DFT results

Task: estimate the r²SCAN result for Zr2TiSi3O12 (P2) (remark: doubtful: it includes the strain energy of another functional's geometry).
Answer: enthalpy of mixing ΔH_mix from the P2 end members TiSiO₄ and ZrSiO₄ -19.52 meV atom⁻¹